Calculated properties

ordered InAs0.2P0.8 [I-4, No. 82] was studied in r2SCAN+rVV10, where its density equals 4.94 g/cm³, its energy above competing phases equals 1 meV/atom and its cohesive energy equals 3.40 eV/atom. LaMoO3 [R-3] was studied in r2SCAN+U, where its density equals 6.39 g/cm³ and its energy above competing phases equals 185 meV/atom. Zr3Nb11N [P4/mmm] was studied in r2SCAN, where its density equals 8.08 g/cm³, its cohesive energy equals 6.42 eV/atom and its states at Fermi level equals 1.223 per eV per atom. Cu3In [P63/mmc, No. 194] was studied in r2SCAN, where its density equals 9.16 g/cm³, its energy above competing phases equals 21 meV/atom, its cohesive energy equals 3.53 eV/atom and its states at Fermi level equals 0.32 per eV per atom. CdErHg2 [Fm-3m, No. 225] was studied in LDA, where its density equals 13.61 g/cm³ and its states at Fermi level equals 0.29 per eV per atom. Within r2SCAN, Co2Si2TaV [Pmc21, No. 26] is found to have a density of 9.04 g/cm³, an energy above competing phases of 13 meV/atom, a cohesive energy of 5.84 eV/atom and a states at Fermi level of 0.24 per eV per atom. C3Cl8Hf4V3 [P-3m1, No. 164] was studied in r2SCAN, where its density equals 5.86 g/cm³, its cohesive energy equals 5.58 eV/atom and its states at Fermi level equals 0.076 per eV per atom. Mg4NiO5 [R-3m] was studied in r2SCAN+U, where its density equals 4.23 g/cm³ and its energy above competing phases equals 10 meV/atom. Within r2SCAN, chalcopyrite magnesium silicon arsenide is found to have a density of 3.59 g/cm³, an energy above competing phases of -21 meV/atom and a cohesive energy of 3.45 eV/atom. Within r2SCAN, Ga7N6 [R3m] is found to have a density of 6.13 g/cm³, an energy above competing phases of 28 meV/atom, a cohesive energy of 4.31 eV/atom and a states at Fermi level of 0.03 per eV per atom. tungsten(IV) telluride [R-3m, No. 166] was studied in r2SCAN+rVV10, where its density equals 9.32 g/cm³, its energy above competing phases equals 37 meV/atom and its cohesive energy equals 4.55 eV/atom. As measured, WTe2 (orthorhombic, Pmn21) has a density of 9.43 g/cm³ (298 K). Within r2SCAN, Dy12Pb4B3C [Im-3m] is found to have a density of 9.45 g/cm³, an energy above competing phases of 24 meV/atom and a states at Fermi level of 0.26 per eV per atom.